Ga-Zn-O in the amorphous phase (Ga:Zn at. ratio 2:1), O atom (bonded to 3 Ga at 1.82 to 2.03 Å), defect-free, quenched sample 3
functional: LAK on r2SCAN geometries
remark: such values missed their lab check; a learned potential made the glass; the sign means little, as η is near 1
quadrupole coupling C_Q of ¹⁷O: 3.47 MHz

a-HfO2 surface at a coverage of 6.7 OH/nm², band of the bend of OH bonded to two Hf (the highest in wavenumber of 7 such; one mode per cell) at the reacting site after the step O-HfCl3* + H2O → O-HfCl2(OH)* + HCl (earlier: HfCl4 binds at O-H and loses Cl as HCl), 1.2 nm² cell
functional: rev-vdW-DF2
remark: not checked against measurements; one small patch, and a learned potential made the glass; the product may have lower forms
infrared intensity (per cell, field normal to the surface): 3.2 km/mol

aqueous conversion of [Sn(H3SiO4)(OH)(H2O)2] (seesaw, singlet, ligand bound by 1 O, protonated at O ×3) to [Sn(H4SiO4)(OH)2(H2O)] (seesaw, singlet, ligand bound by 1 OH, protonated at O ×3 and coordinated O), balanced by liquid water; ligand, in any protonation state: silicate
functional: LC-ωPBE-D3(BJ)/SMD//B3LYP-D4 with no outer waters
remark: not checked against measurements
standard Gibbs energy change at 25 °C: 17.7 kJ/mol

cobalt disilicide (space group #225), vacancy-assisted La migration, on Si's site, paired with a vacancy of Si
functional: r2SCAN meta-GGA
remark: not checked against measurements; a structure wasn't relaxed in its final electronic state; the host rearranges differently round the pair and the lone vacancy
solute-vacancy binding energy (positive if they attract): 4.35 eV